Simulation summary

Formula, Case, Functional, Mean distance from Si to 3 N neighbours (for the defect's Si) [Å]
AlN (aluminum nitride), "Si–Y complex (Si_{Al}–Y_{Al}), charge 0, C1 symmetry", RPBE at r²SCAN's lattice, 1.797